Simulation summary

When the band of the Hf-C stretch of CH3 bonded to Hf (mixed with the torsion of OH bonded to Si; one mode per cell) at the reacting site after the step O-H* + Hf(MeCp)2Me(OMe) → O-Hf(MeCp)2Me* + MeOH on α-cristobalite SiO$_{2}$(101) slab bearing 4.9 single silanols (≡Si-OH) per square nanometer of surface (in-plane cell area of 1.6 nm²) is calculated with PBEsol (remark: such values missed their lab check in r2SCAN+rVV10; the product may have lower forms), the harmonic vibrational wavenumber ν̃ is 462 cm-1.